First-principles data

A neutral copper monovacancy (VCu) in chalcopyrite GaCuSe2 [I-42d, #122] (32-atom cell) was studied in LDA, where its mean outward shift of the defect site's first shell of neighbours equals -0.141 Å and its largest shift of a host atom equals 0.146 Å. A neutral cesium monovacancy (VCs) in trigonal NiMnCs2I6 [P-3m1, #164] (30-atom cell) was studied in GGA-PBE, where its mean outward shift of the defect site's first shell of neighbours equals 0.047 Å and its largest shift of a host atom equals 0.109 Å. A neutral bismuth antisite on the germanium site (BiGe) in rhombohedral GeBi2Te4 [R-3m, #166] (28-atom cell) was studied in rVV10, where its mean outward shift of the defect site's first shell of neighbours equals 0.112 Å and its largest shift of a host atom equals 0.178 Å. Within GGA-PBE, a neutral yttrium monovacancy (VY) in trigonal Al2YN3 [P-3m1, #164] (24-atom cell) is found to have a mean outward shift of the defect site's first shell of neighbours of 0.083 Å and a largest shift of a host atom of 0.097 Å.